Crystal  Space group  Theory  Result
TaPt6Ga  P4/mmm  HSE03  density of states within about 0.2 eV of the Fermi level 0.132 states/eV per atom
intermetallic Ti<sub>2</sub>Co<sub>4</sub>GaAl  P4/mmm  SCAN  density of states within about 0.2 eV of the Fermi level 0.286 states/eV per atom; spin polarisation near the Fermi level 91.25 %; largest spin moment on one atom 0.888 μB
MoCo4Pt  F-43m  DFT-LDA  density of states within about 0.2 eV of the Fermi level 1.531 states/eV per atom; spin polarisation near the Fermi level -55.50 %; largest spin moment on one atom 0.654 μB
MnIr2Si  Fm-3m  OFR2  density of states within about 0.2 eV of the Fermi level 0.340 states/eV per atom; mean Fermi velocity 4.266 10⁵ m/s; spin polarisation near the Fermi level 73.80 %; largest spin moment on one atom 3.687 μB